Computed values

We ran PBEsol+U on a substitutional P impurity at the Te site (PTe) (site 4 of 5) in monoclinic Zn2Pb4SeTe5 [Pm] (20% P doping) and found that its theoretical energy separation between the highest filled and lowest empty states is 0.000 eV.